First-principles data

Formula & Space group & Method & Incompressibility [GPa] \\
\hline
Sc₃Hf₄N₈ & C2/m & r2SCAN & 221 \\
KInF₄ & Pnma & r2SCAN & 31 \\